DFT results

According to optB88-vdW, AlGa₂BN₄ (Pm) (remark: doubtful: it includes the strain energy of another functional's geometry) has a formation energy per atom of -1.02 eV/atom.